Relaxed structures from a DFT study of an As dangling bond (backed by one As, one Ga and one In) near the interface of Al2O3 on As-terminated In0.5Ga0.5As(001)

They can include metastable forms and reference structures, such as a clean host or a free molecule. Learned potentials proposed many of the starting structures, and made any amorphous part.

A reaction's end (Al58As56ClGa24H5In24O81), relaxed in r2SCAN:
249
Lattice="11.849 0 0 0 11.7451 0 -0.5169 -0.4714 31.2563" pbc="T T T"
As 7.845 2.148 0.212
As 4.126 4.734 0.205
As 8.143 7.727 0.243
As 1.988 1.648 0.329
As 10.666 4.827 0.405
H 5.204 5.816 0.352
As 0.648 6.532 0.494
As 3.485 9.381 0.616
As 9.521 9.737 0.796
In 5.806 8.706 1.512
In 0.022 2.811 1.622
Ga 2.772 11.52 1.6
Ga 8.454 0.176 1.711
In 5.655 2.994 1.7
Ga 2.618 5.732 1.896
Ga 9.018 5.914 1.866
In 11.658 8.564 2.023
As 4.219 1.281 3.116
As 10.131 1.396 3.087
As 7.391 4.42 3.119
As 7.381 10.128 3.134
As 4.21 7.203 3.168
As 1.427 10.183 3.254
As 1.482 4.144 3.362
As 10.132 7.19 3.594
Ga 8.742 2.869 4.57
Ga 2.856 8.68 4.643
Ga 2.92 2.719 4.713
In 5.745 5.745 4.699
In 11.632 11.628 4.672
In 5.814 11.663 4.675
Ga 8.714 8.732 4.813
In -0.052 5.632 4.862
As 1.461 1.301 6.141
As 7.432 1.378 6.108
As 4.203 10.159 6.125
As 4.221 4.222 6.187
As 10.066 4.222 6.196
As 1.52 7.235 6.179
As 7.313 7.234 6.192
As 10.095 10.19 6.219
Ga 8.739 -0.083 7.64
In 11.719 2.766 7.632
Ga 2.842 5.722 7.615
Ga 8.71 5.754 7.623
In 11.717 8.668 7.644
Ga 2.821 11.589 7.617
In 5.818 2.774 7.653
In 5.747 8.707 7.675
As 4.189 1.306 9.102
As 10.114 1.328 9.112
As 1.449 4.282 9.075
As 7.371 4.291 9.116
As 4.17 7.178 9.097
As 10.082 7.21 9.096
As 1.468 10.137 9.111
As 7.373 10.191 9.1
Ga 2.816 2.809 10.532
Ga 8.759 2.82 10.544
In -0.141 -0.142 10.577
In 5.789 -0.13 10.621
In 5.739 5.731 10.599
In 11.657 5.704 10.559
Ga 2.804 8.62 10.562
Ga 8.727 8.711 10.568
As 1.426 1.391 12.003
As 7.397 1.409 12.035
As 1.392 7.171 12.016
As 7.339 7.23 12.019
As 4.213 10.05 12.006
As 4.152 4.237 12.068
As 10.107 4.211 12.065
As 10.111 10.161 12.055
Ga 2.822 -0.157 13.314
Ga 8.684 5.713 13.418
Ga 8.791 -0.021 13.491
Ga 2.696 5.667 13.492
In -0.163 8.649 13.525
In -0.139 2.787 13.616
In 5.817 2.838 13.573
In 5.78 8.636 13.612
As 4.159 1.243 14.801
As 1.449 10.253 14.824
As 4.029 7.11 14.94
As 9.993 7.139 14.887
As 7.443 10.271 14.898
As 7.337 4.421 15.063
As 10.148 1.339 15.154
As 1.411 4.247 15.152
Ga 8.807 8.781 16.329
Ga 2.867 8.855 16.276
In 5.651 -0.205 16.373
Ga 2.796 2.513 16.421
Ga 8.714 2.93 16.472
In 11.544 5.777 16.497
In -0.073 -0.238 16.627
In 5.532 5.713 16.591
As 0.778 7.967 17.507
As 6.6 7.97 17.508
H 8.436 0.328 17.739
As 2.132 0.577 17.802
As 7.33 1.366 17.764
As 4.565 3.506 17.77
As 10.666 9.458 17.944
As 4.685 9.601 17.863
As 9.981 4.502 18.234
H 1.113 7.686 18.958
Al 2.99 3.951 19.435
O 9.589 -0.266 19.737
O 1.387 4.658 19.731
Al -0.181 3.73 19.848
O 6.863 5.89 19.812
Al 6.906 7.839 19.904
O -0.015 1.941 19.964
Al 8.619 5.705 19.962
Al 1.563 1.042 20.098
Al 7.453 1.741 20.194
O 6.926 9.609 20.186
O 4.502 0.36 20.298
O 8.76 7.479 20.394
Al 10.39 1.026 20.496
O 9.128 2.317 20.508
Al 8.313 10.663 20.527
O 3.799 5.165 20.552
Al 5.603 10.818 20.598
Al 4.489 1.971 20.747
O 2.724 2.5 20.661
O 6.088 2.801 20.692
O 7.104 0.163 20.94
Al 5.458 5.742 20.865
Al 2.102 5.846 21.026
O 5.436 7.51 21.069
O 1.137 -0.132 21.303
O 2.608 7.522 21.4
O 11.119 3.873 21.56
O 8.724 4.952 21.588
O 0.358 6.399 21.572
Al 9.831 8.242 21.656
O -0.331 8.898 21.868
O 9.106 9.861 21.888
Al 9.325 3.315 21.996
Al 4.124 8.312 21.993
O 4.707 10.031 21.987
O 10.488 0.704 22.27
Al 6.17 3.329 22.448
O 6.229 5.129 22.392
Al 1.055 7.843 22.401
Al 0.628 10.404 22.405
O 4.404 2.658 22.482
O 1.947 4.751 22.472
O 7.78 2.539 22.623
Al 0.149 4.998 22.601
Al 2.685 3.187 22.705
Al 7.918 5.897 22.907
O 9.282 7.157 22.981
O 1.896 9.378 23.057
Al 9.718 10.824 23.244
Al 11.386 1.801 23.344
O 1.212 2.401 23.289
O 10.081 2.971 23.646
Al 4.776 10.968 23.553
O 5.878 0.738 23.736
O 4.092 7.709 23.696
O 11.393 10.744 23.863
O 8.456 0.019 24.013
Al 7.459 1.478 24.009
O 3.517 0.508 24.068
O 1.232 7.232 24.083
O 7.087 7.058 24.206
O 6.114 3.144 24.297
O 11.403 5.154 24.283
O 6.11 9.989 24.341
Al 4.614 1.938 24.399
O 8.308 4.844 24.365
O 9.029 9.439 24.529
O 3.205 3.315 24.572
Al 8.797 7.715 24.614
Al 2.565 8.531 24.558
Al 5.391 7.185 24.757
O 3.739 9.962 24.823
Al 9.943 4.254 24.876
O -0.071 1.412 25.04
Al 7.679 10.447 24.956
Al 6.679 4.621 25.089
Al 1.49 2.42 25.169
O 5.125 5.478 25.232
Al 0.838 5.964 25.316
Al -0.172 -0.28 25.468
Al 2.99 -0.291 25.628
O 7.876 1.65 25.812
Al 3.616 4.622 25.766
O 2.521 5.929 25.92
O 9.546 6.975 25.96
Al 5.278 9.846 25.965
O 1.341 10.772 25.972
O 0.969 3.794 26.148
O 2.44 1.332 26.203
O 4.913 1.984 26.225
O 5.306 8.083 26.288
O 2.215 8.455 26.312
O 9.85 3.425 26.429
O 10.307 0.013 26.567
Al 9.501 1.624 26.636
O 7.041 10.268 26.582
Al 6.527 2.331 26.74
O 6.809 4.092 26.739
O 4.38 11.13 26.835
O 0.313 6.662 26.877
Al 10.629 7.529 27.192
O 11.156 9.236 27.237
O 3.496 3.872 27.408
Al 2.147 6.995 27.443
Al 1.129 9.572 27.35
Al 3.461 2.058 27.471
Al 1.072 3.696 27.911
Al 5.202 7.615 28.023
Al 10.569 10.721 28.142
O 3.822 6.535 28.243
Al 9.664 3.722 28.27
Al 6.735 4.836 28.339
Al 7.597 10.05 28.257
O 6.819 2.045 28.418
O 9.306 1.97 28.386
O 6.577 6.571 28.405
O 8.305 8.503 28.401
O 0.425 11.147 28.428
O 1.79 2.151 28.481
O 11.328 4.122 28.64
Al 4.694 11.241 28.6
O 1.672 5.288 28.687
O 1.759 8.43 28.651
O 4.689 9.154 28.742
O 8.924 11.173 28.659
O 8.442 4.915 28.756
O 10.316 6.748 28.776
O 4.369 1.356 28.86
Al 3.59 4.896 28.946
Al 8.426 6.877 29.041
O 6.456 11.21 29.012
O 2.938 11.015 29.117
Al 7.921 0.837 29.183
O 5.376 4.115 29.197
Al 1.558 0.489 29.287
Al -0.106 5.744 29.325
Al 3.054 9.265 29.551
Al 5.573 2.368 29.675
Cl 10.715 9.513 30.374
H 10.569 0.57 30.841
H 9.84 0.753 30.865

A reaction's end (Al58As56ClGa24H5In24O81), relaxed in r2SCAN:
249
Lattice="11.849 0 0 0 11.7451 0 -0.5169 -0.4714 31.2563" pbc="T T T"
Cl 5.352 0.045 0.001
As 0.841 0.713 0.213
As 8.183 2.161 0.178
As 4.169 4.713 0.203
As 8.096 7.782 0.203
As 10.619 4.806 0.392
H 5.302 5.702 0.426
As 0.638 6.478 0.523
As 9.614 9.708 0.624
As 3.198 9.133 0.679
In 5.646 8.771 1.523
In 11.774 2.745 1.586
Ga 2.536 11.362 1.587
Ga 8.57 0.054 1.699
In 5.646 2.877 1.68
Ga 8.965 5.924 1.819
Ga 2.621 5.721 1.9
In 11.661 8.58 1.915
As 4.01 1.253 3.015
As 7.359 4.364 3.07
As 7.221 10.197 3.128
As 10.087 1.376 3.154
As 4.162 7.175 3.215
As 1.41 4.108 3.293
As 1.325 10.103 3.367
As 10.066 7.255 3.503
Ga 8.66 2.814 4.583
In 5.619 11.647 4.612
Ga 2.806 2.689 4.684
In 5.693 5.667 4.68
Ga 2.771 8.611 4.705
Ga 8.582 8.75 4.724
In 11.545 11.605 4.73
In 11.684 5.626 4.758
As 7.279 1.342 6.07
As 7.249 7.208 6.14
As 4.103 10.138 6.142
As 1.388 1.282 6.158
As 4.132 4.176 6.163
As 9.992 4.219 6.157
As 1.404 7.16 6.177
As 9.971 10.147 6.204
Ga 8.62 -0.105 7.6
In 5.732 2.753 7.648
In 11.635 2.768 7.61
Ga 2.759 5.679 7.6
Ga 8.642 5.746 7.592
In 11.619 8.64 7.618
In 5.684 8.677 7.639
Ga 2.739 11.57 7.632
As 4.114 1.288 9.107
As 10.018 1.313 9.064
As 1.377 4.253 9.074
As 7.297 4.283 9.088
As 4.094 7.158 9.064
As 10.003 7.188 9.09
As 1.372 10.111 9.094
As 7.291 10.164 9.088
In 11.621 -0.144 10.543
Ga 2.748 2.79 10.532
Ga 8.688 2.811 10.511
In 11.593 5.692 10.545
Ga 2.732 8.604 10.535
In 5.722 -0.148 10.611
In 5.671 5.725 10.573
Ga 8.655 8.698 10.556
As 1.351 1.371 11.989
As 7.337 1.4 12.014
As 10.042 4.195 12.043
As 1.332 7.158 12
As 7.27 7.217 12.007
As 4.141 10.036 11.988
As 10.043 10.155 12.037
As 4.094 4.229 12.054
Ga 2.761 -0.166 13.299
Ga 8.629 5.702 13.396
Ga 8.732 -0.023 13.472
Ga 2.646 5.664 13.476
In -0.218 8.649 13.499
In -0.197 2.784 13.599
In 5.77 2.837 13.553
In 5.719 8.638 13.595
As 4.114 1.24 14.779
As 1.393 10.244 14.81
As 3.974 7.111 14.928
As 9.939 7.136 14.861
As 7.384 10.275 14.884
As 10.095 1.335 15.142
As 1.361 4.245 15.131
As 7.294 4.418 15.053
Ga 8.754 8.778 16.3
Ga 2.826 8.863 16.265
In 5.599 -0.202 16.371
Ga 2.764 2.525 16.396
Ga 8.67 2.924 16.463
In 11.506 5.794 16.468
In -0.119 -0.234 16.61
In 5.494 5.727 16.568
As 0.726 7.981 17.499
As 6.559 7.981 17.503
As 4.546 3.522 17.735
H 8.4 0.328 17.759
As 2.099 0.579 17.76
As 7.293 1.368 17.781
As 10.606 9.465 17.917
As 4.638 9.601 17.86
As 9.976 4.53 18.238
H 1.042 7.678 18.951
Al 3.009 3.965 19.432
O 1.416 4.697 19.75
O 9.643 -0.191 19.765
Al -0.162 3.795 19.843
O 6.886 5.93 19.808
O -0.002 2.012 19.946
Al 6.929 7.883 19.893
Al 1.563 1.089 20.041
Al 8.64 5.75 19.96
Al 7.454 1.787 20.207
O 6.963 9.658 20.178
O 4.542 0.361 20.336
O 8.785 7.526 20.39
Al 10.406 1.128 20.507
O 9.122 2.394 20.516
O 3.829 5.181 20.55
Al 8.362 10.706 20.506
O 2.739 2.497 20.601
O 6.068 2.817 20.721
Al 5.666 10.856 20.663
Al 4.474 1.973 20.782
Al 5.478 5.781 20.851
O 7.161 0.201 20.975
Al 2.159 5.852 21.049
O 5.478 7.549 21.083
O 1.137 -0.074 21.257
O 2.683 7.527 21.438
O 11.149 3.906 21.576
O 8.728 5.018 21.599
O 0.428 6.435 21.592
Al 9.874 8.278 21.649
O -0.268 8.932 21.855
O 9.166 9.908 21.874
Al 9.326 3.392 22.011
Al 4.187 8.34 22.041
O 4.789 10.056 22.053
O 10.483 0.856 22.305
O 6.216 5.17 22.388
Al 1.129 7.896 22.386
Al 0.709 10.444 22.356
O 4.377 2.666 22.513
Al 6.154 3.37 22.465
O 1.969 4.734 22.499
O 7.789 2.608 22.633
Al 0.182 5.036 22.602
Al 2.697 3.196 22.85
Al 7.878 5.963 22.903
O 9.309 7.188 22.967
O 1.991 9.445 23.027
Al 9.785 10.931 23.169
Al 11.35 1.948 23.41
O 1.232 2.363 23.444
Al 4.839 10.997 23.613
O 5.929 0.776 23.738
O 10.084 3.155 23.687
O 4.146 7.746 23.753
O -0.389 10.832 23.78
O 8.491 0.029 23.969
Al 7.52 1.502 23.976
O 1.284 7.358 24.087
O 3.578 0.523 24.163
O 7.107 7.17 24.193
O 6.087 3.189 24.302
O -0.352 5.241 24.287
O 8.253 4.931 24.37
O 6.175 10.048 24.424
Al 4.674 1.947 24.461
Al 8.842 7.731 24.603
Al 2.626 8.603 24.577
O 9.109 9.447 24.573
O 3.241 3.312 24.668
Al 5.444 7.235 24.832
Al 9.938 4.533 24.893
O 3.812 9.988 24.885
Al 7.777 10.478 24.974
O -0.257 1.507 25.167
Al 6.689 4.595 25.158
Al 1.518 2.41 25.3
O 5.174 5.521 25.333
Al 0.858 6.133 25.293
Al -0.145 -0.279 25.402
Al 3.051 -0.303 25.715
O 8.046 1.755 25.717
Al 3.651 4.634 25.847
O 2.499 5.896 25.927
O 9.645 6.847 25.865
O 1.361 10.755 25.909
Al 5.36 9.898 26.047
O 2.473 1.3 26.31
O 5.026 1.925 26.273
O 0.988 3.688 26.312
O 2.276 8.446 26.341
O 10.25 -0.052 26.416
Al 9.787 1.759 26.379
O 9.912 3.623 26.385
O 5.393 8.14 26.378
O 7.159 10.382 26.624
Al 6.678 2.235 26.756
O 6.864 4.02 26.79
O 0.316 6.694 26.877
O 4.402 11.07 26.985
Al 10.589 7.518 27.21
O 11.16 9.215 27.193
Al 1.147 9.547 27.334
O 3.565 3.824 27.465
Al 2.147 6.953 27.477
Al 3.571 2.001 27.554
Al 10.606 10.772 27.91
Al 1.139 3.651 28.04
Al 5.177 7.614 28.098
O 9.648 2.012 28.208
Al 9.786 3.821 28.186
O 3.859 6.462 28.214
O 8.553 8.42 28.204
Al 7.822 9.98 28.198
O 0.397 11.148 28.314
O 7.061 1.743 28.375
Al 6.785 4.843 28.359
O 6.596 6.585 28.444
O 1.881 2.114 28.65
O -0.444 4.142 28.724
O 8.508 4.938 28.716
O 1.73 5.29 28.719
O 1.655 8.356 28.655
O 9.084 11.143 28.73
O 10.391 6.744 28.819
Al 4.582 11.1 28.825
O 4.52 1.268 28.882
O 4.508 9.057 28.873
Al 3.656 4.849 28.99
Al 8.493 6.86 29.087
O 6.472 10.713 29.094
O 2.774 10.938 29.116
Al 8.499 1.057 29.214
O 5.541 3.953 29.212
Al 1.465 0.446 29.337
Al -0.023 5.769 29.372
Al 5.834 2.192 29.66
Al 2.878 9.187 29.65
H 6.469 10.663 30.069
H 9.591 9.424 30.468

A reaction's end (Al58As56ClGa24H5In24O81), relaxed in r2SCAN:
249
Lattice="11.849 0 0 0 11.7451 0 -0.5169 -0.4714 31.2563" pbc="T T T"
H 5.144 11.563 0.066
As 7.948 2.207 0.209
As 4.117 4.742 0.208
As 8.131 7.766 0.231
As 1.046 0.9 0.255
As 10.661 4.88 0.4
H 5.226 5.773 0.379
As 0.658 6.578 0.5
As 3.414 9.32 0.633
As 9.548 9.764 0.752
In 5.773 8.728 1.523
In 0.021 2.86 1.581
Ga 2.652 11.475 1.602
Ga 8.519 0.226 1.716
In 5.699 3.004 1.697
Ga 2.621 5.777 1.897
Ga 9.005 5.955 1.855
In 11.646 8.6 2.028
As 4.146 1.303 3.019
As 10.142 1.465 3.116
As 7.393 4.444 3.126
As 7.369 10.179 3.1
As 4.207 7.215 3.194
As 1.476 4.167 3.332
As 1.408 10.162 3.324
As 10.111 7.222 3.588
In 5.752 -0.06 4.606
Ga 8.72 2.877 4.591
Ga 2.894 2.73 4.684
In 5.733 5.747 4.712
Ga 2.842 8.672 4.684
In 11.608 11.658 4.681
In -0.08 5.641 4.837
Ga 8.681 8.764 4.794
As 1.452 1.32 6.137
As 7.37 1.384 6.085
As 4.194 10.182 6.121
As 4.197 4.22 6.178
As 10.049 4.242 6.198
As 1.491 7.223 6.187
As 7.299 7.255 6.185
As 10.065 10.208 6.212
Ga 8.698 -0.068 7.621
In 11.705 2.784 7.629
Ga 2.821 5.72 7.616
Ga 8.696 5.777 7.621
In 11.693 8.683 7.634
Ga 2.808 11.608 7.615
In 5.794 2.784 7.656
In 5.735 8.726 7.671
As 4.171 1.319 9.108
As 10.087 1.341 9.091
As 1.433 4.289 9.083
As 7.353 4.307 9.107
As 4.154 7.191 9.085
As 10.066 7.227 9.097
As 1.449 10.151 9.099
As 7.356 10.205 9.102
Ga 2.801 2.818 10.539
Ga 8.744 2.835 10.534
In -0.164 -0.126 10.562
In 5.773 -0.117 10.624
In 5.723 5.747 10.593
In 11.642 5.719 10.559
Ga 2.787 8.632 10.552
Ga 8.712 8.727 10.57
As 1.406 1.398 12
As 7.386 1.424 12.032
As 1.38 7.185 12.013
As 7.325 7.242 12.016
As 4.196 10.06 12.001
As 10.092 4.222 12.059
As 4.141 4.251 12.066
As 10.099 10.176 12.053
Ga 2.806 -0.148 13.311
Ga 8.671 5.723 13.415
Ga 8.778 -0.007 13.489
Ga 2.685 5.681 13.489
In -0.175 8.662 13.522
In -0.153 2.799 13.613
In 5.808 2.852 13.571
In 5.766 8.65 13.609
As 4.149 1.254 14.796
As 1.439 10.262 14.824
As 4.018 7.123 14.938
As 9.982 7.149 14.883
As 7.43 10.283 14.895
As 1.4 4.259 15.147
As 7.329 4.432 15.064
As 10.137 1.35 15.153
Ga 8.795 8.791 16.325
Ga 2.859 8.866 16.277
In 5.639 -0.193 16.375
Ga 2.79 2.528 16.416
Ga 8.706 2.94 16.475
In 11.534 5.789 16.494
In -0.081 -0.226 16.625
In 5.522 5.725 16.587
As 0.768 7.979 17.506
As 6.592 7.979 17.51
H 8.43 0.336 17.741
As 2.127 0.589 17.794
As 7.323 1.374 17.769
As 4.563 3.519 17.762
As 10.655 9.469 17.938
As 4.678 9.609 17.864
As 9.984 4.509 18.238
H 1.099 7.694 18.958
Al 2.998 3.951 19.44
O 9.597 -0.252 19.741
O 1.396 4.663 19.742
O 6.868 5.895 19.816
Al -0.175 3.741 19.854
Al 6.912 7.844 19.906
O -0.013 1.954 19.964
Al 8.624 5.708 19.966
Al 1.565 1.054 20.092
Al 7.455 1.748 20.201
O 6.932 9.616 20.187
O 4.509 0.359 20.309
O 8.767 7.484 20.391
Al 10.395 1.039 20.503
O 9.129 2.327 20.518
Al 8.322 10.669 20.524
O 3.809 5.164 20.558
Al 5.614 10.823 20.613
O 2.732 2.498 20.654
O 6.085 2.8 20.706
Al 4.487 1.968 20.767
O 7.114 0.168 20.948
Al 5.465 5.746 20.871
Al 2.117 5.843 21.037
O 5.445 7.515 21.078
O 1.135 -0.12 21.295
O 2.624 7.521 21.403
O 11.127 3.878 21.57
O 8.729 4.956 21.593
O 0.374 6.397 21.585
Al 9.837 8.245 21.654
O -0.32 8.9 21.855
O 9.115 9.866 21.885
Al 9.33 3.323 22.008
Al 4.135 8.319 22.003
O 4.721 10.037 22.002
O 10.492 0.719 22.278
O 6.231 5.13 22.4
Al 1.07 7.855 22.389
Al 0.637 10.411 22.395
O 4.402 2.658 22.498
Al 6.17 3.33 22.461
O 1.963 4.753 22.489
O 7.785 2.548 22.636
Al 0.164 4.994 22.612
Al 2.692 3.19 22.747
Al 7.918 5.896 22.913
O 9.276 7.162 22.979
O 1.919 9.395 23.038
Al 9.724 10.831 23.236
O 1.218 2.403 23.316
Al 11.392 1.81 23.358
Al 4.785 10.975 23.569
O 5.887 0.745 23.747
O 10.093 2.988 23.66
O 4.098 7.719 23.707
O 11.396 10.734 23.85
O 8.464 0.021 24.013
Al 7.471 1.481 24.016
O 3.526 0.515 24.1
O 1.234 7.274 24.079
O 7.084 7.052 24.224
O 6.111 3.152 24.311
O 11.429 5.16 24.299
Al 4.625 1.939 24.425
O 8.31 4.846 24.37
O 6.121 9.995 24.355
O 9.035 9.436 24.53
O 3.211 3.3 24.604
Al 8.798 7.714 24.615
Al 2.575 8.56 24.555
Al 5.388 7.191 24.779
O 3.757 9.97 24.838
Al 9.951 4.276 24.892
O -0.07 1.39 25.046
Al 7.694 10.451 24.96
Al 6.677 4.634 25.096
Al 1.493 2.389 25.209
O 5.114 5.482 25.251
Al 0.832 6.032 25.305
Al -0.169 -0.306 25.46
Al 3.003 -0.295 25.656
O 7.896 1.658 25.812
Al 3.61 4.611 25.791
O 2.497 5.903 25.924
O 9.565 6.951 25.939
O 1.353 10.743 25.931
Al 5.297 9.856 25.983
O 4.927 1.97 26.25
O 0.967 3.717 26.215
O 2.444 1.309 26.262
O 5.317 8.095 26.311
O 2.235 8.438 26.309
O 9.855 3.436 26.44
O 10.309 0 26.56
Al 9.527 1.627 26.631
O 7.062 10.285 26.587
Al 6.545 2.332 26.744
O 6.809 4.097 26.743
O 0.315 6.675 26.88
O 4.381 11.111 26.88
Al 10.621 7.524 27.191
O 11.158 9.226 27.21
Al 1.135 9.558 27.329
O 3.504 3.858 27.434
Al 3.482 2.041 27.515
Al 2.147 6.984 27.452
Al 1.081 3.664 27.961
Al 5.202 7.622 28.045
Al 10.596 10.712 28.13
O 3.825 6.53 28.241
Al 9.674 3.719 28.279
Al 6.74 4.839 28.343
Al 7.634 10.052 28.255
O 6.859 2.048 28.419
O 9.344 1.959 28.387
O 6.576 6.573 28.42
O 8.319 8.488 28.355
O 0.465 11.116 28.371
O 1.826 2.135 28.579
O 1.762 8.43 28.644
O 11.336 4.103 28.677
O 1.673 5.282 28.702
Al 4.715 11.228 28.652
O 8.965 11.165 28.685
O 8.444 4.909 28.76
O 10.314 6.721 28.764
O 4.688 9.152 28.792
O 4.412 1.353 28.898
Al 3.596 4.896 28.958
Al 8.429 6.875 29.041
O 6.497 11.209 29.011
Al 7.965 0.838 29.189
O 5.392 4.115 29.211
O 2.952 11.025 29.183
Al 1.544 0.463 29.321
Al -0.108 5.735 29.34
Al 3.036 9.261 29.574
Al 5.627 2.376 29.682
Cl 10.659 9.363 30.288
H 5.238 -0.228 31.204
